Simulation summary

| Compound | Case | Functional | Remark | Result |
|---|---|---|---|---|
| 2H-stacked WSe2 (P63/mmc) in which bromine substitutes for 2.08% of the selenium atoms (impurity density 6.7×10²⁰ cm⁻³) | neutral dopants periodically arranged in the layered bulk, cell fixed to the undoped r2SCAN+rVV10 one, spin-orbit interaction omitted | r2SCAN on r2SCAN+rVV10 geometries | not checked against measurements; the sampled k-points may miss some valleys | Fermi level above the conduction band edge (undoped host with as many electrons in jellium) 0.160 eV |
| Ta-substituted beta-Ga2O3 (C2/m, Ga-site fraction 2.5%, dopant concentration 9.5×10²⁰ cm⁻³) | ordered neutral dopants, site CN = 6 (O neighbors), undoped-host lattice (r2SCAN), site sym. m, w/o SOC | DFT-r2SCAN | not checked against measurements | Fermi level above the conduction band edge (undoped host with as many electrons in rigid bands) 1.043 eV; density of states at the Fermi level (undoped host with as many electrons in rigid bands) 1.7e+21 per eV per cm³ |
| Nb:MgZnO2 (Pmc2₁) at [Nb] = 6.6×10²⁰ cm⁻³, i.e. 3.12% of the Mg sites | ordered alloy, neutral dopants in a periodic supercell, undoped r2SCAN lattice parameters, without SOC | LAK on r2SCAN geometries | not checked against measurements | Fermi level above the conduction band edge 0.732 eV |
| ZnO (P63mc) with Br on 1.39% of the O sites (5.9×10²⁰ cm⁻³) | periodic array of neutral dopants, at the undoped r2SCAN lattice, no spin-orbit coupling | LAK on r2SCAN geometries | not checked against measurements | Fermi level above the conduction band edge 0.830 eV |